First-principles data

* (112̄0) trigonal Br₆GeRbSb surface (P312), slab thickness = 3.6 Å: SevenNet-0 (machine-learned potential) E_surf 0.09 J/m^2
* Ir2Rh (P4/mmm), (110) surface, 7.6 Å film: PBEsol E_surf 3.23 J/m^2
* (010) orthorhombic Au₂I₄RbTl surface (I222), slab thickness = 8.5 Å: r²SCAN E_surf 0.09 J/m^2
* (001) monoclinic Ag₆Mg₅Y surface (P2/m), slab thickness = 21.3 Å: optB86b-vdW (remark: doubtful: it includes the strain energy of another functional's geometry) E_surf 1.02 J/m^2
* (010) triclinic O₃RuV surface (P1̄), slab thickness = 4.2 Å: r²SCAN E_surf 1.42 J/m^2
* (010) monoclinic InPt₂Y surface (P2₁/m), slab thickness = 10.9 Å: PBEsol E_surf 1.47 J/m^2
* (100) tetragonal Ge₂Lu₂Mg surface (P4/mbm), slab thickness = 7.1 Å: PET-OMAD-S (machine-learned potential) E_surf 1.33 J/m^2
* Tl2ZnF4 (I4/mmm), (100) surface, 10.3 Å film: HISS (remark: doubtful: it includes the strain energy of another functional's geometry) E_surf 0.29 J/m^2
* (010) orthorhombic MoTa₅ surface (Cmmm), slab thickness = 20.8 Å: PBEsol E_surf 2.72 J/m^2
* (110) tetragonal MnV₄W₃ surface (P4/mmm), slab thickness = 4.2 Å: r2SCAN+rVV10 E_surf 3.49 J/m^2
* (110) tetragonal Co₃Hf₂Zr surface (P4/mmm), slab thickness = 6.6 Å: HSE12s (remark: doubtful: it includes the strain energy of another functional's geometry) E_surf 2.29 J/m^2
* BaSrTe2 (P4/mmm), (110) surface, 10.2 Å film: r²SCAN E_surf 0.30 J/m^2
* (112̄0) trigonal O₆PtSrTe surface (P312), slab thickness = 5.2 Å: HISS (remark: doubtful: it includes the strain energy of another functional's geometry) E_surf 1.54 J/m^2
* (010) monoclinic AsBi₃Se₃ surface (P2₁/m), slab thickness = 8.4 Å: HSE06 E_surf 0.24 J/m^2
* Co2AgSn4 (R-3m), (10-11) surface, 7.1 Å film: HISS (remark: doubtful: it includes the strain energy of another functional's geometry) E_surf 1.04 J/m^2
* (100) tetragonal TaW₆ surface (I4/mmm), slab thickness = 6.3 Å: EAM (force field) E_surf 2.91 J/m^2